With r²SCAN+rVV10, we obtain for COS on an otherwise clean Mo(110) surface (adsorbed without dissociation, 0.89/nm²) (remark: partly dissociated, with a bond stretched by over 18%; at best metastable, as a reacted form is lower in r2SCAN+rVV10) a q_ads (Bader, net) of -1.53 e and a Φ(with adsorbate) − Φ(without adsorbate) of 0.12 eV.

With rev-vdW-DF2, we obtain for atomic H adsorbed on Ru(0001) precovered with 2.0 tmm per nm² (1.02 nm² cell, tmm: trimethylenemethane) a total net Bader charge summed over the adsorbate atoms of -0.27 e, a change in surface work function after adsorption of 0.00 eV and a highest unscaled harmonic adsorbate frequency ω_max of 1096 1/cm.

Calculations on NF3 on 2×1-reconstructed Si0.5Ge0.5(100) with both atoms of each dimer capped by one Cl (adsorbed without dissociation, 0.82/nm²) with r²SCAN+rVV10 (remark: one random arrangement of the alloy; at best metastable, as a reacted form is lower in r2SCAN+rVV10) yield a q_ads (Bader, net) of -0.02 e and a ΔE_vac on adsorption of 0.07 eV.

Calculations on the NO/RuAl(110) adsorption system with a bare substrate (adsorbed without dissociation, 1.00/nm²) with r²SCAN+rVV10 (remark: at best metastable, as a reacted form is lower in r2SCAN+rVV10) yield a q_ads (Bader, net) of -0.34 e, a Φ(with adsorbate) − Φ(without adsorbate) of 0.05 eV and an adsorbate magnetic moment, Hirshfeld spin analysis, magnitude of 0.00 μ_B.

Calculations on CCHCHCHCCH2CH2CO(ads) on Rh(111) with rev-vdW-DF2 yield a total net Bader charge summed over the adsorbate atoms of -0.71 e, a change in work function due to adsorption of one adsorbate per 1.01 nm² of -1.07 eV and a highest unscaled harmonic adsorbate frequency ω_max of 3058 1/cm.

Calculations on Ti(NMe2)4 adsorbed on bare cubic TaN(100), distorted (adsorbed without dissociation, 0.65/nm²) with r²SCAN+rVV10 (remark: partly dissociated, with a bond stretched by over 18%; the thin slab distorts; the surface is metastable, as it has a lower form) yield a q_ads (Bader, net) of -0.58 e, a Φ(with adsorbate) − Φ(without adsorbate) of -0.57 eV and an adsorbate magnetic moment, Hirshfeld spin analysis, magnitude of 0.60 μ_B.

With rev-vdW-DF2, we obtain for star-C4 adsorbed on Al/Ni-terminated NiAl(110) (star-C4: three bare carbon atoms around a fourth) a total net Bader charge summed over the adsorbate atoms of -3.40 e, a change in work function due to adsorption of one adsorbate per 0.94 nm² of 0.13 eV and a highest unscaled harmonic adsorbate frequency ω_max of 1044 1/cm.

With r²SCAN+rVV10, we obtain for atomic O adsorbed on bare anatase TiO2(001) (adsorbate density 0.78 nm^-2) (remark: the real surface's reconstruction is left out; a bond of the surface opens) a q_ads (Bader, net) of -0.61 e, a ΔE_vac on adsorption of 0.21 eV and an adsorbate magnetic moment, Hirshfeld spin analysis, magnitude of 0.00 μ_B.